Computed values

tetragonal HfTiCoSi2 in I-4m2
functional: DFT (PBEsol)
minimum optical phonon frequency ω_min at the Γ point (imaginary modes negative): -66.82 cm-1